Simulation summary

a-InGaZnO4 (low density, 4.75 g/cc), O atom (bonded to 1 In, 1 Ga and 1 Zn; 3.08 Å from the defect) at an O vacancy (charge 0; the missing O was bonded to 2 In and 1 Zn; nearest metals In at 2.1 Å, In at 2.2 Å, Zn at 2.5 Å, Zn at 2.8 Å and Zn at 3.6 Å) by r²SCAN (remark: not checked against measurements; a learned potential made the glass; with the core hole its sign may differ) => initial-state O 1s binding-energy shift (relative to its element's mean in the defect-free film) 0.21 eV, initial-state O 1s binding-energy shift (relative to the same atom without the defect) -0.18 eV